[rev-vdW-DF2//r²SCAN+rVV10] bare rutile TiO2(110), etch step *Ti + *OH + HF(g) → *Ti-F + H2O(g) (HF turning OH into H2O; once the site has reacted with 1 HF), 1.15 nm² cell (remark: not checked against measurements; sensitive to the slab's thickness): energy of reaction between the separated reactants and the separated products = 0.42 eV, energy of the separated products relative to the separated reactants, at the most favourable site found = -0.32 eV, reaction energy with products still adsorbed, relative to the separated reactants = -1.07 eV
[r²SCAN+rVV10//rev-vdW-DF2] SiH3Cl* → SiH3* + Cl*, Ni/Si-terminated NiSi(111), 1.9 Me-amd nm⁻² precoverage, 1.54 nm² cell, Me-amd: N,N'-dimethylacetamidinate (remark: not checked against measurements; an adsorbed state may be short-lived; the layer rearranges into a higher form than its reference, and a lower one may exist; the search may have missed a lower arrangement of the layer): surface reaction energy ΔE, each adsorbate in its own cell = -0.84 eV
[r²SCAN+rVV10] hydroxylated monoclinic HfO2(001), with 7.6 bridging OH per nm², reaction O-H* + O-SiH3* → (O)2SiH2* + H2 (later ligand exchange; following O-H* + SiH3(NiPr2) → O-SiH3* + HNiPr2; the grafted Si is bonded to one O of the surface), 1.06 nm² cell (remark: not checked against measurements): ΔE_r (to separated products, best site found) = -0.68 eV
[rev-vdW-DF2] TiBr4* + H* -> TiBr3* + HBr* on Si/Ti-terminated C54 TiSi2 (131) (lattice parameters a < b < c) (remark: this method puts whole depositions too far uphill): surface reaction energy ΔE, each adsorbate in its own cell = 0.82 eV
[r²SCAN+rVV10//rev-vdW-DF2] surface decomposition of CHCHCHC* to CCHCHC* + H* on the Al termination of Ni2Al3(10-11) (remark: not checked against measurements): surface reaction energy ΔE, each adsorbate in its own cell = 0.25 eV
[PBE0-D3(BJ) on r²SCAN+rVV10 geometries] Al3O3N glass, reaction Al-O + NH3 → Al-NH2 + H-O of one molecule with one Al-O bond, one 1.98 Å bond picked for low TS energy and forming Al–O–Al angles of 89° and 138°, with 4 O and 1 N on the attacked Al and 3 Al on the leaving O (remark: the same calculation in r2SCAN+rVV10 missed its lab check on reaction energies; a learned potential made the glass; other bonds change too; the search is unsure in glasses with a metal; the attacked bond doesn't fully break): product-state energy with the free molecule plus empty glass as the zero of energy (negative = more stable) = 0.27 eV
[rev-vdW-DF2] CH3CH* → CH2CH* + H* on Si-terminated HfSi(210) (b < c < a) (remark: not checked against measurements): surface reaction energy ΔE, each adsorbate in its own cell = 0.39 eV
[RPBE//r²SCAN+rVV10] otherwise clean Si0.5Ge0.5(001)-2×1, strained to the lattice of Si (−2.0%), reaction BH2* → BH* + H* (decomposition of an adsorbed fragment; the group's H moves to a surface Si atom that is three or more bonds from its site, and its B atom bonds to a surface Si atom that is two bonds from its site) at the two atoms of one dimer (Si-BH2 and Si-H), 2.36 nm² cell (remark: not checked against measurements; a state with two lone dangling bonds may have a lower, spin-polarized form; one random arrangement of the alloy; the surface rearranged as it relaxed): energy of the products relative to the reactants = -0.07 eV
[PBE0-D3(BJ) on r²SCAN+rVV10 geometries] amorphous As2Se3, reaction As-As + HCl → As-Cl + H-As of one molecule with one As-As bond, at one 2.53 Å bond picked for a low product, with the attacked As bonded to 2 Se and 1 As, and the leaving As to 1 Se and 2 As at angles of 85° and 95° to the bond (remark: the same calculation in r2SCAN+rVV10 missed its lab check on reaction energies; a learned potential made the glass): product-state energy with the free molecule plus empty glass as the zero of energy (negative = more stable) = -0.21 eV
[RPBE//rev-vdW-DF2] reaction Al(N(CH3)2)3Cl* → Al(N(CH3)2)3* + Cl* on Al/Cu-terminated θ-CuAl2(101) (remark: this method puts whole depositions too far uphill; the surface itself rearranges): surface reaction energy ΔE, each adsorbate in its own cell = -0.35 eV
[rev-vdW-DF2] decomposition of adsorbed CH2C(C)CH to adsorbed CH2CC and adsorbed CH on Al/Ru-terminated RuAl(110) (remark: not checked against measurements): surface reaction energy ΔE, each adsorbate in its own cell = -0.52 eV
[rev-vdW-DF2//r²SCAN+rVV10] H-terminated Si(111) (one H per surface Si atom), etch step (*Si)3SiH + Br(g) → (*Si)3Si• + HBr(g) (Br• taking H), 1.15 nm² supercell (remark: not checked against measurements; the product is barely a minimum; without the halogen atom's spin-orbit coupling): relative energy of the adsorbed product state (separated reactants = 0) = -0.87 eV
[RPBE//r²SCAN+rVV10] wurtzite ZnO(10-10) with a hydroxylated surface: terminal OH 3.0 nm⁻², bridging OH 3.0 nm⁻², H2O 3.0 nm⁻², reaction O-H* + Zr(NMe2)4 → O-Zr(NMe2)3* + HNMe2 (first ligand exchange), surface cell area 1.34 nm² (remark: not checked against measurements): E(separated products) − E(separated reactants) = -0.39 eV, best-site reaction energy including product desorption, from separated reactants to separated products (best of the sites found) = -0.47 eV, energy change from separated reactants to products still adsorbed on the surface = 0.80 eV, ΔE_des of the gaseous product = -1.19 eV
[optB88-vdW//rev-vdW-DF2] decomposition of adsorbed CH3OH to adsorbed CH3 and adsorbed OH on Co/Si-terminated CoSi2(110) (remark: not checked against measurements): surface reaction energy ΔE, each adsorbate in its own cell = -1.37 eV
[rev-vdW-DF2] Si3H8* → SiH3SiHSiH3* + H* on the Si-terminated tetragonal WSi2(112) surface with 4.8 CH3/nm² preadsorbed, 1.24 nm² surface supercell (remark: not checked against measurements; the layer rearranges into a higher form than its reference, and a lower one may exist): surface reaction energy ΔE, each adsorbate in its own cell = 0.07 eV
[optB88-vdW//rev-vdW-DF2] *CH2CH + *O → *C2H2 + *OH on Ir(100) (remark: not checked against measurements): surface reaction energy ΔE, each adsorbate in its own cell = -0.80 eV
[RPBE//rev-vdW-DF2] splitting of adsorbed CF into adsorbed carbon and fluorine atoms on the ruthenium (0001) surface already carrying 5.9 nitrogen atoms per square nanometer, 1.02 nm² surface supercell (remark: not checked against measurements): surface reaction energy ΔE, each adsorbate in its own cell = 0.59 eV
[r²SCAN+rVV10//rev-vdW-DF2] *Pt(CH3)2(CO)2 + *O → *Pt(CH2)(CH3)(CO)2 + *OH on Pt(111) (remark: this method puts whole depositions too far uphill; a bond is so stretched that an adsorbate may be little more than its pieces; a ligand is bound by another atom than usual): surface reaction energy ΔE, each adsorbate in its own cell = -0.43 eV
[optB88-vdW//rev-vdW-DF2] Langmuir–Hinshelwood step HI* + F* → HF* + I* on the (110) surface of Mo precovered with 10.7 F per nm², 1.12 nm² surface supercell (remark: not checked against measurements; an adsorbed state may be short-lived; the layer rearranges into a higher form than its reference, and a lower one may exist; the layer has a lower arrangement that the search missed): surface reaction energy ΔE, each adsorbate in its own cell = -0.94 eV
[r²SCAN on r²SCAN+rVV10 geometries] amorphous La2O3, reaction La-O + H2O → La-OH + H-O of one molecule with one La-O bond, at one 2.45 Å bond picked for a low transition state, with the attacked La bonded to 6 O, and the leaving O to 4 La at angles of 91°, 102° and 152° to the bond (remark: the same calculation in r2SCAN+rVV10 missed its lab check on reaction energies; a learned potential made the glass; other bonds change too; the search is unsure in glasses with a metal; the attacked bond doesn't fully break): product-state energy with the free molecule plus empty glass as the zero of energy (negative = more stable) = -1.39 eV
[rev-vdW-DF2] dissociation of adsorbed SiHCl3 into adsorbed SiHCl2 and adsorbed Cl on Ni-terminated δ-Ni2Si(100), axes ordered b < a < c, at a CH2CHCH2 precoverage of 2.9 nm⁻², 1.05 nm² surface supercell (remark: not checked against measurements; the layer rearranges into a higher form than its reference, and a lower one may exist; a pose with a barely broken bond is lower; an adsorbed state may be short-lived): surface reaction energy ΔE, each adsorbate in its own cell = -0.62 eV
[r²SCAN+rVV10//rev-vdW-DF2] reaction HfH(cyclo[CCHCHCHCH])Cl* → HfHCl* + cyclo[CCHCHCHCH]* on Hf/N-terminated HfN(100) (remark: this method puts whole depositions too far uphill): surface reaction energy ΔE, each adsorbate in its own cell = 1.51 eV
[r²SCAN+rVV10//rev-vdW-DF2] the reaction vtms* → Si(CH3)3* + CH2CH* on Al/Cu-terminated η2-CuAl(001) (axes b < c < a), vtms: vinyltrimethylsilane, SiC5H12 (remark: not checked against measurements): surface reaction energy ΔE, each adsorbate in its own cell = 0.90 eV
[r²SCAN+rVV10//rev-vdW-DF2] the reaction PF3* → PF2* + F* on Si-terminated Mo5Si3(110) (remark: not checked against measurements): surface reaction energy ΔE, each adsorbate in its own cell = -1.02 eV
[ωB97M-V//r²SCAN+rVV10] ZnF2(110) with one added ZnF2 unit, ligand transfer F* + BCl3 → Cl* + BFCl2, which hands Cl to the added Zn atom (originally bonded to 5 F), surface unit cell of 1.65 nm² (remark: not checked against measurements; the product has a lower form): energy of reaction between the separated reactants and the separated products = -0.69 eV, energy change on desorption of the gaseous product = 0.77 eV
[PBE0-D3(BJ) on r²SCAN+rVV10 geometries] amorphous Si36O75H6 cell representing SiO2 with one OH per six silicon atoms, reaction Si-O + HBr → Si-Br + H-O of one molecule with one Si-O bond, representative scissile bond of 1.61 Å, attacked Si center 4-fold coordinated by O, departing O 2-fold by Si with a bond angle of 170° (remark: the same calculation in r2SCAN+rVV10 missed its lab check on reaction energies; the glass is a bond-switching model; the attacked bond doesn't fully break): product-state energy with the free molecule plus empty glass as the zero of energy (negative = more stable) = 1.27 eV
[rev-vdW-DF2 on r²SCAN+rVV10 geometries] amorphous Nb2O5, reaction Nb-O + HCl → Nb-Cl + H-O of one molecule with one Nb-O bond, at one 2.09 Å bond picked for a low transition state, with the attacked Nb bonded to 5 O, and the leaving O to 2 Nb at an angle of 127° to the bond (remark: the same calculation in r2SCAN+rVV10 missed its lab check on reaction energies; a learned potential made the glass; other bonds change too; the search is unsure in glasses with a metal; the molecule falls apart with no barrier; the attacked bond doesn't fully break): product-state energy with the free molecule plus empty glass as the zero of energy (negative = more stable) = -1.06 eV
[rev-vdW-DF2//r²SCAN+rVV10] a-SiO2 at a surface coverage of 4.1 OH/nm², reaction O-H* + O-Si(OH)3* → (O)2Si(OH)2* + H2O (condensation; following O-H* + SiCl4 → O-SiCl3* + HCl and then O-SiCl3* + H2O → O-SiCl2(OH)* + HCl and then O-SiCl2(OH)* + H2O → O-SiCl(OH)2* + HCl and then O-SiCl(OH)2* + H2O → O-Si(OH)3* + HCl; the grafted Si is bonded to one O of the surface), 1.45 nm² surface cell (remark: not checked against measurements; one patch of a glass that a learned potential made): E(separated products) − E(initial state) = 0.76 eV, ΔE_r (to separated products, best site found) = 0.56 eV, ΔE_rxn to the adsorbed products, prior to product desorption = 0.26 eV, energy required to desorb the gaseous product = 0.49 eV
[optB88-vdW//rev-vdW-DF2] SiCl2OC(CH3)(CHC(CH3)(O))* → acac* + SiCl2* over ScSi(010), Sc/Si termination, axes c < a < b, acac: acetylacetonate (remark: not checked against measurements): surface reaction energy ΔE, each adsorbate in its own cell = -0.54 eV
[HSE06-D3(BJ)//r²SCAN+rVV10] hydroxylated rutile SnO2(110) with terminal OH at 4.7 nm⁻² and bridging OH at 4.7 nm⁻², reaction O-H* + InMe2(dmp) → O-InMe(dmp)* + CH4 (first ligand exchange; dmp = 3-dimethylaminopropyl), surface cell area 1.29 nm² (remark: not checked against measurements; other bonds change too; sensitive to the slab's thickness): E(separated products) − E(separated reactants) = -1.95 eV, energy change from separated reactants to products still adsorbed on the surface = -2.19 eV, ΔE_des of the gaseous product = 0.25 eV
[rev-vdW-DF2//r²SCAN+rVV10] (001)-oriented SnF4 surface, ligand transfer F* + Ga(CH3)3 → CH3* + GaF(CH3)2, which hands CH3 to a top Sn atom (originally bonded to 6 F), surface unit cell of 1.65 nm² (remark: not checked against measurements): energy of reaction between the separated reactants and the separated products = -1.33 eV, reaction energy with products still adsorbed, relative to the separated reactants = -2.28 eV, energy change on desorption of the gaseous product = 0.94 eV
[rev-vdW-DF2//r²SCAN+rVV10] bare Ni(111), etch step CCl4(g) → CCl3 (on 3 Ni) + Cl (on 3 Ni), where the CCl3 is held only through its Cl, with no bond from its C to the surface (CCl4 breaking its C-Cl bond), 0.83 nm² cell (remark: not checked against measurements; a far lower form of the product probably exists): reaction energy with the separated reactants as the zero of energy = -1.76 eV